Simulation summary

* Ag1 Al4 Ga1 S8 in P-42m, temperature: 300 K: r2SCAN upper cut-off frequency enclosing 50% of the integrated spectral thermal conductivity κ(ω) for 100 nm grains 106 1/cm, upper cut-off frequency enclosing 90% of the integrated spectral thermal conductivity κ(ω) for 100 nm grains 310 1/cm
* Bi1 Ca2 O6 Y1 in R3, temperature: 600 K: r2SCAN upper cut-off frequency enclosing 50% of the integrated spectral thermal conductivity κ(ω) for 100 nm grains 71 1/cm, upper cut-off frequency enclosing 90% of the integrated spectral thermal conductivity κ(ω) for 100 nm grains 178 1/cm
* Ag1 Au1 Ga2 O4 in P-6m2, temperature: 300 K: r2SCAN upper cut-off frequency enclosing 50% of the integrated spectral thermal conductivity κ(ω) for 100 nm grains 105 1/cm, upper cut-off frequency enclosing 90% of the integrated spectral thermal conductivity κ(ω) for 100 nm grains 265 1/cm
* thiogallate-type cadmium thioaluminate, temperature: 300 K: r2SCAN upper cut-off frequency enclosing 50% of the integrated spectral thermal conductivity κ(ω) for 100 nm grains 54 1/cm, upper cut-off frequency enclosing 90% of the integrated spectral thermal conductivity κ(ω) for 100 nm grains 155 1/cm